Q: What does r2SCAN give for delafossite CuRhO₂?
A: The frequency of the most intense infrared-active mode is 569 1/cm, the integrated intensity of the strongest infrared band is 1204 km/mol per formula unit, the total integrated infrared absorption intensity per unit volume is 31.85 km/mol per Å³, the IR intensity ratio I_max/ΣI is 81 % and the frequency of the highest optical mode at q = 0 neglecting LO–TO splitting is 695 1/cm.

Task: estimate the r2SCAN result for Sr₂HfO₄ in Pbam, orthorhombic.
Answer: frequency of the most intense infrared-active mode 223 1/cm, integrated intensity of the strongest infrared band 1608 km/mol per formula unit, total integrated infrared absorption intensity per unit volume 51.43 km/mol per Å³, IR intensity ratio I_max/ΣI 30 % and frequency of the highest optical mode at q = 0 neglecting LO–TO splitting 643 1/cm

Q: What does r2SCAN give for LaSc2CrTe6 in Cmc21?
A: The frequency of the most intense infrared-active mode is 186 1/cm, the integrated intensity of the strongest infrared band is 1347 km/mol per formula unit, the total integrated infrared absorption intensity per unit volume is 10.99 km/mol per Å³, the IR intensity ratio I_max/ΣI is 37 % and the frequency of the highest optical mode at q = 0 neglecting LO–TO splitting is 246 1/cm.